| crystal | space group | system | method | remark | result |
|---|---|---|---|---|---|
| aluminium nitride (AlN) | - | Sr replacing Al, net spin moment: 3 μB for charge +2, 2 μB for charge +1, metastable defect configuration for charge +1 | HISS | the spin is unsure; such values missed their lab check | emission width at 0 K (electron capture at charge +2) 0.52 eV |
| monoclinic hafnium(IV) oxide | P2_1/c, #14 | Nb replacing Hf adjacent to a vacancy on the O sublattice, net charge 0, electron spin 1/2, host O site with 4 bonds to Hf averaging 2.20 Å, symmetry close to C1 | PBEsol on HSE06 geometries | - | net spin on all the Hf atoms 0.10 electrons; net spin on all the Nb atoms 0.67 electrons; net spin on all the O atoms 0.23 electrons |